Crystal, System, Method, Remark, Result
amorphous SiO2 with a surface OH density of 4.1 nm⁻², "W atom (in a molecule with no bond to the surface; bonded to 6 Cl) of intact adsorbed WCl6, coverage 0.69 per nm²", HSE06 ΔSCF on r2SCAN+rVV10 geometries, "not checked against measurements; one small patch, and a learned potential made the glass; the surface is metastable, as it has a lower form; less sure, as electrons probably drifted into a level that the hole pulls down; less sure for a transition metal in a compound", tungsten 4f7/2 core-electron binding energy shift (ΔCEBE) from W bonded to 6 Cl in gaseous WCl6 -0.51 eV
"substrate-free HfO2 film 5 cation layers thick, cut parallel to the (111) plane of the cubic Fm-3m crystal", with 1 HF taken up on each face per 44 Å² cell, r2SCAN+rVV10, "not checked against measurements; the film left that phase as it relaxed, and what it became depends on the search", "CN_eff (cation layer 1 from the surface, two-face average) 6.0; CN_eff (cation layer 2 from the surface, two-face average) 6.9; CN_eff (cation layer 3 from the surface, two-face average) 7.0"